First-principles data

We ran PET-MAD-S 1.6 (machine-learned potential) on MoAg (No. 65) (shear strain of +1.5% between the [010] and [100] directions) and found that its total energy per atom referenced to zero strain is 1.040 meV/atom and its shear stress component is 1.336 GPa. When ordered HgS0.25Se0.25Te0.5 (No. 156) (+0.8% [0001] uniaxial strain) is calculated with PET-OMAD-S (machine-learned potential), the total energy per atom referenced to zero strain is 0.389 meV/atom and the longitudinal stress in uniaxial tension (+) or compression (−) is 0.490 GPa. When W2MoS3Se3 (No. 8) (under biaxial strain of +0.75% in the (001) plane) is calculated with GFN1-xTB (tight binding), the total energy per atom referenced to zero strain is 1.265 meV/atom and the avg. in-plane stress (+ = tension) is 1.479 GPa. When ordered Sn0.25Si0.75O2 (No. 12) (biaxially strained by -3% in the (010) plane, cell otherwise fixed) is calculated with rigid-ion Morse (force field), the total energy per atom referenced to zero strain is 36.21 meV/atom and the avg. in-plane stress (+ = tension) is -22.77 GPa. When a 2D form of carbon (in-plane strain: -1.6%, biaxial) is calculated with SCAN, the total energy per atom referenced to zero strain is 19.31 meV/atom and the avg. in-plane σ2D (tension > 0) is -7.526 N/m. We ran CHGNet 0.3.0 (machine-learned potential) on Ti4PtNi3Si4 (Pm) (+1.2% biaxial strain in the (001) plane) and found that its total energy per atom referenced to zero strain is 1.398 meV/atom and its avg. in-plane stress (+ = tension) is 1.272 GPa. We ran GFN1-xTB (tight binding) on vanadium nitride (No. 194) (under biaxial strain of -1% in the (0001) plane) and found that its total energy per atom referenced to zero strain is 0.280 meV/atom and its avg. in-plane stress (+ = tension) is -3.422 GPa. When Ba2LaTaO6 (C2/m) (+1% biaxial strain in the (001) plane) is calculated with DFT (PBEsol), the total energy per atom referenced to zero strain is 1.621 meV/atom and the avg. in-plane stress (+ = tension) is 1.735 GPa. When ordered Si0.5Ge0.5 (No. 8) (biaxially strained by +1.6% in the (010) plane, cell otherwise fixed) is calculated with MACE-MPA-0 (machine-learned potential), the total energy per atom referenced to zero strain is 6.261 meV/atom and the avg. in-plane stress (+ = tension) is 2.770 GPa. When MoSb2 (No. 58) (under biaxial strain of +0.8% in the (001) plane) is calculated with DFT (PBEsol), the total energy per atom referenced to zero strain is 2.515 meV/atom. We ran PBE+D3(BJ) on high tridymite (silica) (under biaxial strain of -1% in the (11-20) plane) and found that its total energy per atom referenced to zero strain is 2.310 meV/atom and its avg. in-plane stress (+ = tension) is -2.122 GPa. When ZrNb5CN5 (No. 156) (uniaxial ε_[11-20] = +3%, ε⊥ = 0) is calculated with PET-OMat-S (machine-learned potential), the total energy per atom referenced to zero strain is 15.11 meV/atom and the longitudinal stress in uniaxial tension (+) or compression (−) is 14.20 GPa. When high-temperature tetragonal niobium oxyphosphate (under biaxial strain of -3% in the (001) plane) is calculated with PET-OMat-S (machine-learned potential), the total energy per atom referenced to zero strain is 19.97 meV/atom and the avg. in-plane stress (+ = tension) is -8.051 GPa. When MnVO4 (Cmmm) (+2% biaxial strain in the (001) plane, other dimensions held) is calculated with PET-OMat-S (machine-learned potential), the total energy per atom referenced to zero strain is 10.27 meV/atom and the avg. in-plane stress (+ = tension) is 7.796 GPa. When SnCdO2 (No. 8) (under biaxial strain of -0.5% in the (010) plane) is calculated with rev-vdW-DF2, the total energy per atom referenced to zero strain is 0.197 meV/atom and the avg. in-plane stress (+ = tension) is -0.458 GPa. We ran SevenNet-0 (machine-learned potential) on SnSi11 (No. 21) (under biaxial strain of +0.8% in the (001) plane) and found that its total energy per atom referenced to zero strain is 0.773 meV/atom and its avg. in-plane stress (+ = tension) is 0.930 GPa.